| crystal | system | theory | remark | quadrupole coupling C_Q of ¹⁷O [MHz] | field-gradient asymmetry η |
|---|---|---|---|---|---|
| reduced-density amorphous InGaZnO$_4$ (ρ = 5.24 g cm⁻³) | O atom (bonded to 3 In; 2.86 Å from the defect) at interstitial H (charge +1; as a hydroxyl; nearest metals Zn at 2.4 Å, Zn at 2.5 Å, In at 2.7 Å, Ga at 3.5 Å and In at 3.6 Å) | r2SCAN meta-GGA | such values missed their lab check; a learned potential made the glass | 5.55 | 0.10 |
| amorphous In-Ga-Zn oxide (In:Ga:Zn = 2:2:1) | O atom (bonded to 1 In and 2 Ga at 1.85 to 2.11 Å), defect-free, quenched sample 4 | r2SCAN meta-GGA | such values missed their lab check; a learned potential made the glass | 3.29 | 0.87 |